Calculated properties

crystal, symmetry, method, shear modulus [GPa], Young's modulus [GPa]
monoclinic nickel dichromate (NiCr2O7), P21/c, r2SCAN+U, 24, 52
cubic Cs2Si2Te5, P213, r2SCAN+rVV10, 5, 14
alpha-copper(II) molybdate, -, r2SCAN+U, 22, 59
LiCuSi, P63/mmc, r²SCAN, 45, 114
TiRu3O8, P21/c, r²SCAN, 104, 276
monoclinic Zn6Se7, C2/c, r2SCAN+rVV10, 24, 63
trigonal Sc4Os6AlSi, P-3m1, r²SCAN, 50, 138
Cs6HgTl6Ge6, R-3, PBEsol, 3, 8
tetragonal Fe8NiRh3, P4/mmm, r²SCAN, 87, 228
orthorhombic NiMn2N3, Immm, r²SCAN, 135, 340
orthorhombic Cr6AlSi2B6, Cmmm, r²SCAN, 175, 426
rhombohedral PrAgO2, R-3m, r2SCAN+rVV10, 22.3, 62.6
orthorhombic BaPrCuS3, Cmcm, r2SCAN+rVV10, 23, 60
orthorhombic Ba2AuP, Cmcm, r2SCAN+rVV10, 10, 27
orthorhombic TiV2O4, Pnma, r2SCAN+U, 55, 144
tetragonal La3Ga2Al3O12, I41/acd, r²SCAN, 89, 227
monoclinic Sc9W11Ge4Si12, Pm, r²SCAN, 108, 268
orthorhombic BaSr2Be4Si4B4O21, Pmn21, r²SCAN, 60, 142
monoclinic MnPdPt2O6, P2/m, r2SCAN+U, 68, 180
hexagonal MgMnGe3O8, P63mc, r2SCAN+U, 68, 179
orthorhombic RbCuHfTe3, Cmcm, r2SCAN+rVV10, 20, 49
tetragonal LaTcO5, I41/amd, r²SCAN, 13, 33
Sr4V4O11, Pm, r2SCAN+U, 79, 200
trigonal Bi3PdGe2Sb3O18, P312, r2SCAN+rVV10, 72, 187
monoclinic Ag3Cu5O4, C2/m, r2SCAN+U, 6, 19
orthorhombic Y2Ge3, Immm, r²SCAN, 51, 126
hexagonal CsVW2S6, P-62m, r2SCAN+rVV10, 25, 65
orthorhombic Ag3Cd3In, Ama2, PBEsol, 24, 66
monoclinic IrSiSe, P21/c, r²SCAN, 95, 238
normal spinel manganese gallate, -, r2SCAN+U, 70, 185
orthorhombic Co2BC, Amm2, r²SCAN, 126, 320
rhombohedral Li3Pd4Be16Al, R3m, r²SCAN, 111, 257